## Mg2NiAg (space group P4/mmm), (110) surface, 6.5 Å film
mBEEF results
work function: 4.03 eV

## scandium sulfide Sc₂S (space group P4/nmm), (101) surface, 10.1 Å film
MS-PBEl results
work function: 3.32 eV

## AgIn, (100) film, about 13 Å thick (on the ordered crystal's own axes), with Sn for the outermost In
PBEsol results
work function: 4.11 eV

## beryllium selenide BeSe, As substitutional on Se (AsSe) in a sheet, 5.56% As
HSE06 results
remark: doubtful
work function: 5.89 eV

## Sr3NBi (space group P63/mmc), (11-20) surface, 14.5 Å film
N12 results
work function: 2.07 eV

## scandium aluminum germanide ScAlGe (space group Cmcm), (010) surface, 19.6 Å film
HSE06 results
work function: 2.85 eV

## MnPt3 (space group P63/mmc), (0001) surface, 11.2 Å film
GAM results
work function: 4.99 eV

## BaRhPdSb2, (100) film, about 9 Å thick (on the ordered crystal's own axes)
PBEsol results
work function: 3.87 eV

## vanadium thallium fluoride VTlF₂ (space group R3̄m), (112̄0) surface, 6.5 Å film
HSEsol results
remark: doubtful: this k-mesh is coarse for a metal
work function: 2.78 eV

## tungsten rhenium selenide WReSe₄ (space group Pmmn), two-dimensional crystal, 3 layers
LDA results
work function: 4.39 eV

## SnSi₃C(112̄0) surface (space group R3m), 5.5 Å film
optPBE-vdW results
work function: 4.66 eV

## ordered PdGe₀.₅Si₀.₅(110) surface (space group P4mm), 19.3 Å film
OFR2 results
work function: 4.62 eV

## tin arsenide SnAs (space group P6₃/mmc), (101̄0) surface, 10.3 Å film
PBEsol+D3(BJ) results
work function: 4.72 eV

## Mg₈Ag₂In intermetallic (space group Imm2), (010) surface, 7.1 Å film
r²SCAN+D3(BJ) results
work function: 3.65 eV

## BaPdSn3 (space group I4mm), (100) surface, 4.9 Å film
PBEsol results
work function: 3.86 eV

## palladium telluride Pd₈Te, (110) thin film, about 12 Å thick
PBEsol results
work function: 5.07 eV

## TaNi₂Al₃ intermetallic (space group P4/mmm), (110) surface, 8.1 Å film
r2SCAN results
work function: 4.57 eV

## titanium gallium carbide Ti₃GaC (space group P4/mbm), (100) surface, 11.6 Å film
LDA results
work function: 2.61 eV

## MnP-type RhAs(100) surface, 14.1 Å film
r²SCAN+rVV10 results
work function: 5.08 eV

## Co2Sb3 (space group R-3c), (11-20) surface, 9.6 Å film
HISS results
work function: 5.05 eV

## ordered Mg₂IrGe₀.₅Si₀.₅(112̄0) surface (space group P6̄m2), 10.5 Å film
LDA results
work function: 4.13 eV

## Ti₂CSb(112̄0) surface (space group R3̄m), 6.4 Å film
r²SCAN+rVV10 results
work function: 3.98 eV

## Pd2CuAl3 (space group P-3m1), (11-20) surface, 6.4 Å film
r2SCAN results
work function: 4.86 eV

## Pt₃TeS₄Se, P substitutional on S (PS) (site 1 of 2) in a sheet, 1 in 16
HSE06 results
remark: doubtful
work function: 5.25 eV

## La₂Ni intermetallic (space group C2/m), (110) surface, 10.5 Å film
PBEsol results
work function: 2.75 eV

## Mg₃IrCu intermetallic (space group Cmcm), (100) surface, 4.4 Å film
HSE06 results
work function: 3.41 eV

## BaSr₂Cu intermetallic (space group R3̄m), (112̄0) surface, 8.7 Å film
HSE06 results
work function: 2.43 eV

## titanium vanadium oxide TiVO₄, (010) thin film, about 8 Å thick ({100} on the underlying tetragonal axes), with S for the outermost O
PBEsol results
work function: 4.93 eV

## YCuSi (space group P63/mmc), (11-20) surface, 8.2 Å film
LDA results
work function: 3.98 eV

## Ca₅Ag intermetallic (space group P4/mmm), (110) surface, 10.6 Å film
HISS results
work function: 2.83 eV

## ScIr₂Ga₄ intermetallic (space group R3̄m), (0001) surface, 20.7 Å film
r2SCAN results
work function: 4.21 eV

## barium iron nitride BaFeN₃ (space group C2/m), (010) surface, 6.6 Å film
r2SCAN results
remark: doubtful: the k-mesh, or the interpolation on it, may be too coarse
work function: 2.50 eV